crystal; symmetry; system; method; computed band-gap energy [eV]; experimental value
CoZn; P-6m2, hexagonal; +0.75% biaxial strain parallel to (0001); PBE; 0.0; -
Ba2PSbO6; Fm-3m, cubic; -; LDA; 1.9; -
Zn3Hg3S3TeSe2; P31m; on the lattice of Cd3Hg3S3TeSe2; HSE06; 0.8; -
Hf2Zr3Ti3Si8; Pmm2; -; LDA; 0.0; -
MnCl2; C2/m; -; HSEsol; 4.9; -
MgPbZr2S6; Pmm2, orthorhombic; -; HSE06@PBE; 2.5; -
HfZrCrN3; I4mm, tetragonal; -; HSE06; 0.0; -
rutile SnO2; P42/mnm, tetragonal; rutile-type starting structure; PBE0@PBE; 3.5; band gap 3.6 eV (bulk)
chalcopyrite AgGaS2; -; -1% biaxial strain parallel to (001); HSE06@PBE; 2.1; unstrained AgGaS2 (I-42d): band gap 2.7 eV
Ca2AuN; Fm-3m, cubic; at p = 10 GPa; HSE06@PBE; 0.9; -
ZnSnO2; P4mm, tetragonal; -; rev-vdW-DF2; 1.5; -
Zn2SSe; P3m1, trigonal; +1.5% biaxial strain parallel to (0001); RPBE; 1.4; -
HfZr3Si2Ge2; Pm, monoclinic; lattice parameters set to HfTi3Si2Ge2 values; PBEsol; 0.0; -
Ti2PtPdSi4; Pm, monoclinic; +2% uniaxial deformation along [010], cell otherwise fixed; optB88-vdW; 0.0; -
MgCuO2; Ama2, orthorhombic; -; PBE; 0.0; -
In4O4SeS; P-6m2, hexagonal; -; LDA; 0.0; -